1. reaction Ni(tmeda)(C2H4)Cl* → Ni(tmeda)Cl* + C2H4* on Al/Ni-terminated NiAl(110), tmeda: tetramethylethylenediamine: harmonic transition-state theory on RPBE//rev-vdW-DF2 (remark: a bond is so stretched that an adsorbate may be little more than its pieces; only an estimate, as no saddle converged) log10 of the forward rate constant in s⁻¹ (200 °C) 13.0, log10 of the forward rate constant in s⁻¹ (300 °C) 13.1, log10 of the forward rate constant in s⁻¹ (400 °C) 13.1
2. *NH3 → *NH2 + *H on the Al/Ir-terminated IrAl(110) facet: harmonic transition-state theory on r²SCAN+rVV10//rev-vdW-DF2 (remark: the same calculation in rev-vdW-DF2 missed its lab check on barriers) log10 of the forward rate constant in s⁻¹ (200 °C) 1.4, log10 of the forward rate constant in s⁻¹ (300 °C) 3.3, log10 of the forward rate constant in s⁻¹ (400 °C) 4.7, log10 of the backward rate constant in s⁻¹ (300 °C, per site at unit coverages) 0.7, log10 of the reaction probability per collision from the gas (300 °C) -3.2
3. Me-amd* + SiI3* formation from SiI3N(C(CH3)(NCH3))(CH3)* on (111)-oriented, Si-terminated CoSi2, Me-amd: N,N'-dimethylacetamidinate: harmonic transition-state theory on rev-vdW-DF2 (remark: this method missed its lab check on barriers; a lower, chelated state may have been missed; only an estimate, as no saddle converged) log10 of the forward rate constant in s⁻¹ (200 °C) 6.8, log10 of the forward rate constant in s⁻¹ (300 °C) 7.9, log10 of the forward rate constant in s⁻¹ (400 °C) 8.6
4. the reaction cyclo[C(CH2CH3)CH2CH2CH2CHCH]* → cyclo[C(CH2CH3)CH2CH2CHCHCH]* + H* on Mo(111): harmonic transition-state theory on RPBE//rev-vdW-DF2 log10 of the forward rate constant in s⁻¹ (200 °C) 11.2, log10 of the forward rate constant in s⁻¹ (300 °C) 11.5, log10 of the forward rate constant in s⁻¹ (400 °C) 11.7, log10 of the backward rate constant in s⁻¹ (300 °C, per site at unit coverages) 6.8
5. the reaction SiHN(C(CH3)(NCH3))(CH3)* → Me-amd* + SiH* on Ru(10-11), Me-amd: N,N'-dimethylacetamidinate: harmonic transition-state theory on optB88-vdW//rev-vdW-DF2 (remark: the same calculation in rev-vdW-DF2 missed its lab check on barriers) log10 of the forward rate constant in s⁻¹ (200 °C) 9.3, log10 of the forward rate constant in s⁻¹ (300 °C) 10.0, log10 of the forward rate constant in s⁻¹ (400 °C) 10.4, log10 of the backward rate constant in s⁻¹ (300 °C, per site at unit coverages) 4.8
6. the reaction PF3* → PF2* + F* on Ru/Si-terminated CsCl-type RuSi(110): harmonic transition-state theory on RPBE//rev-vdW-DF2 log10 of the forward rate constant in s⁻¹ (200 °C) -0.2, log10 of the forward rate constant in s⁻¹ (300 °C) 2.1, log10 of the forward rate constant in s⁻¹ (400 °C) 3.7, log10 of the backward rate constant in s⁻¹ (300 °C, per site at unit coverages) 2.2, log10 of the reaction probability per collision from the gas (300 °C) -6.7
7. the reaction AlCpCl2* → AlCpCl* + Cl* on Al-terminated θ-CuAl2(001): harmonic transition-state theory on optB88-vdW//rev-vdW-DF2 (remark: the same calculation in rev-vdW-DF2 missed its lab check on barriers; the saddle has no imaginary mode on a rigid slab) log10 of the forward rate constant in s⁻¹ (200 °C) 6.1, log10 of the forward rate constant in s⁻¹ (300 °C) 6.8, log10 of the forward rate constant in s⁻¹ (400 °C) 7.3, log10 of the backward rate constant in s⁻¹ (300 °C, per site at unit coverages) 7.7, log10 of the reaction probability per collision from the gas (300 °C) 0.0
8. *NH3 + *Cl → *NH2 + *HCl on the mixed Al/Rh-terminated RhAl(110) surface: harmonic transition-state theory on RPBE//rev-vdW-DF2 (remark: only an estimate, as no saddle converged) log10 of the forward rate constant in s⁻¹ (200 °C, per site at unit coverages) -2.7, log10 of the forward rate constant in s⁻¹ (300 °C, per site at unit coverages) -0.1, log10 of the forward rate constant in s⁻¹ (400 °C, per site at unit coverages) 1.7, log10 of the backward rate constant in s⁻¹ (300 °C, per site at unit coverages) 8.9
9. the reaction C2H2* → 2 CH* on Ir(111) precovered with 7.8 CH per nm², 1.03 nm² cell: harmonic transition-state theory on r²SCAN+rVV10//rev-vdW-DF2 (remark: the same calculation in rev-vdW-DF2 missed its lab check on clean surfaces' barriers; the barrier may be too high, as the path starts above the reactants' lowest state) log10 of the forward rate constant in s⁻¹ (200 °C) 0.7, log10 of the forward rate constant in s⁻¹ (300 °C) 2.8, log10 of the forward rate constant in s⁻¹ (400 °C) 4.4, log10 of the backward rate constant in s⁻¹ (300 °C, per site at unit coverages) 1.1
10. Ta(NH2)Br2* decomposition to TaBr2* and NH2* over the N-terminated (10-11) facet of epsilon-TaN: harmonic transition-state theory on RPBE//rev-vdW-DF2 log10 of the forward rate constant in s⁻¹ (200 °C) 6.0, log10 of the forward rate constant in s⁻¹ (300 °C) 7.2, log10 of the forward rate constant in s⁻¹ (400 °C) 8.0, log10 of the backward rate constant in s⁻¹ (300 °C, per site at unit coverages) 4.4
11. the reaction Ti(N(CH3)2)2* → Ti(N(CH3)2)* + N(CH3)2* on Si-terminated C49-TiSi2(021) (axes a < c < b): harmonic transition-state theory on r²SCAN+rVV10//rev-vdW-DF2 (remark: the same calculation in rev-vdW-DF2 missed its lab check on barriers) log10 of the forward rate constant in s⁻¹ (200 °C) 9.3, log10 of the forward rate constant in s⁻¹ (300 °C) 10.0, log10 of the forward rate constant in s⁻¹ (400 °C) 10.5, log10 of the backward rate constant in s⁻¹ (300 °C, per site at unit coverages) 7.2
12. CNH2* dissociation to CNH* + H* at the (111) surface of copper: harmonic transition-state theory on RPBE//rev-vdW-DF2 log10 of the forward rate constant in s⁻¹ (200 °C) -2.2, log10 of the forward rate constant in s⁻¹ (300 °C) 0.5, log10 of the forward rate constant in s⁻¹ (400 °C) 2.4, log10 of the backward rate constant in s⁻¹ (300 °C, per site at unit coverages) -1.1